DFT results

CaAl2O4 (P21/m)
functional: DD-r2SCANH
calculated E_gap: 8.22 eV

LaCuSe2 (No. 156), neutral vacancy on the Se sublattice (VSe), Se-rich
functional: DFT-r2SCAN
formation energy E_f: 3.65 eV

CaMg2Pd (No. 63)
functional: DFT-r2SCAN
net magnetization: 0.00 μB/atom

Zn-doped cubic GaN (10^16.4 cm⁻³) grown at 1400 °C with an anion share of 1
functional: VASP (PBEsol with hybrid band edges)
acceptor binding energy: 0.370 eV

CaYPd2 (No. 146)
functional: DFT-r2SCAN
density: 6.06 g/cc
E_coh: 4.35 eV/atom
N(EF): 0.37 per eV per atom

YOs2B2 (No. 70), (111) slab
functional: RPBE
remark: on (111), nearest to B and Os
Ea(N2(g) dissociative adsorption, RPBE): 0.37 eV
activation barrier Ea for N2(ads) dissociation calculated with the RPBE functional: 1.44 eV
DFT-RPBE transition state energy for dissociative chemisorption of N2: 0.37 eV
DFT-RPBE energy of side-by-side N2 dissociation products: -0.95 eV

PdCu2 (No. 164), (01-11) slab
functional: DFT-PBE
WF: 4.90 eV

YZrSb (I4/mmm), (001) surface
functional: DFT-r2SCAN
kinetic barrier to dissociative adsorption of H2 gas with the r2SCAN meta-GGA: 0.46 eV
activation barrier Ea for H2(ads) dissociation calculated with the r2SCAN functional: 0.59 eV
r²SCAN transition state energy for dissociative chemisorption of H2: 0.46 eV
r2SCAN molecular adsorption energy of H2: -0.13 eV
r²SCAN co-adsorption energy of adjacent H2 fragments: -0.25 eV